First-principles data

corundum (aluminum(III) oxide), substitutional C on the O site adjacent to an interstitial Cu atom | DFT-HSE06 (remark: C_O–Cu_i(+7) may not be converged; the host may rearrange around C_O–Cu_i(+7); a level of C_O–Cu_i may be missing) | metastable transition level above valence band (+7/+6) 1.17 eV | metastable transition level below conduction band (+7/+6) 6.93 eV
monoclinic hafnium(IV) oxide (space group P2₁/c, no. 14), substitutional In on the Hf site adjacent to substitutional In on the Hf site | DFT-r2SCAN | metastable transition level above valence band (0/-1) 0.62 eV | metastable transition level above valence band (-1/-2) 0.27 eV
low quartz (silicon(IV) oxide), substitutional Ga on the Si site adjacent to substitutional N on the O site | DFT-HSE06 | metastable transition level above valence band (+2/+1) 0.85 eV | metastable transition level below conduction band (+2/+1) 6.93 eV
ordered Hf₀.₅Zr₀.₅O₂ (space group Pc, no. 7), Hf-site vacancy adjacent to an interstitial H atom, modeled as an ordered alloy | DFT-HSE06 | metastable transition level above valence band (-1/-2) 1.97 eV | metastable transition level below conduction band (-1/-2) 3.62 eV | metastable transition level above valence band (-2/-3) 1.33 eV | metastable transition level below conduction band (-2/-3) 4.25 eV
hexagonal La2O3 (space group P-3m1), F on O's site | PBE0 (remark: a level of F_O(0) may be missing) | metastable transition level above valence band (+1/0) 5.42 eV | metastable transition level above valence band (0/-1) 5.43 eV
wurtzite gallium mononitride (space group P6₃mc, no. 186), substitutional C on the N site adjacent to substitutional Li on the Ga site | DFT-HSE06 (remark: C_N–Li_Ga can rearrange into a lower defect) | metastable transition level above valence band (+2/+1) 1.28 eV | metastable transition level below conduction band (+2/+1) 1.92 eV | metastable transition level above valence band (+1/0) 1.96 eV | metastable transition level below conduction band (+1/0) 1.24 eV | metastable transition level above valence band (0/-1) 1.04 eV | metastable transition level below conduction band (0/-1) 2.16 eV
beta-gallium sesquioxide, substitutional Zn on the Ga site adjacent to an O-site vacancy | DFT-r2SCAN | metastable transition level above valence band (+1/0) 2.76 eV | metastable transition level above valence band (0/-1) 1.69 eV
monoclinic zirconium(IV) oxide (space group P2₁/c, no. 14), substitutional La on the Zr site adjacent to substitutional Y on the Zr site | DFT-r2SCAN | metastable transition level above valence band (0/-1) 0.27 eV | metastable transition level above valence band (-1/-2) 0.39 eV
wurtzite aluminium nitride (space group P6₃mc, no. 186), substitutional C on the N site adjacent to an Al-site vacancy | DFT-HSE06 (remark: C_N–v_Al(+2) can rearrange into a lower defect; C_N–v_Al(+2) may not be converged; C_N–v_Al can rearrange into a lower defect) | metastable transition level above valence band (+2/+1) 3.36 eV | metastable transition level below conduction band (+2/+1) 2.24 eV
InGaZnO₄ (indium gallium zinc oxide) (space group P2/m, no. 10), substitutional Al on the Ga site adjacent to a Ga-site vacancy, modeled as an ordered alloy | DFT-HSE06 (remark: Al_Ga–v_Ga can rearrange into a lower defect) | metastable transition level above valence band (-1/-2) 1.41 eV | metastable transition level below conduction band (-1/-2) 1.57 eV
tungstenite (tungsten(IV) sulfide) (space group P6₃/mmc, no. 194), substitutional Re on the W site adjacent to an interstitial H atom | DFT-r2SCAN | metastable transition level above valence band (+2/+1) 0.11 eV | metastable transition level above valence band (+1/0) 0.04 eV